Computed values

Zn8SSe2Te5 (Pmm2)
functional: GGA-PBEsol
calculated band gap E_g: 0.74 eV

LaZr2Si (Cmcm)
functional: MACE-MPA-0 (machine-learned potential)
remark: without LO-TO splitting
maximum zone-center phonon frequency (no LO-TO splitting): 221 cm-1